First-principles data

According to PET-MAD-S 1.6 (machine-learned potential), C substituting for B in α-MoB2 (P6/mmm) (1 in 16) has a substitutional energy of 1.64 eV.

According to vdW-DF-cx, a Sr_In center in chalcopyrite copper indium sulfide (on 1 of 8 sublattice sites) (remark: doubtful: it includes the strain energy of another functional's geometry) has a substitutional energy of -1.84 eV.

At the DFT (PBEsol) level, vanadium replacing cobalt (6-fold site) in Hf4Co7Ge6 (Im-3m) (on 1 of 14 sublattice sites) shows a substitutional energy of 0.40 eV.

At the OFR2 level, a Cd_Sb center (4-fold site) in Ba2Cu4AsSb3 (C222) (on 1 of 9 sublattice sites) (remark: doubtful: it includes the strain energy of another functional's geometry) shows a substitutional energy of 0.61 eV.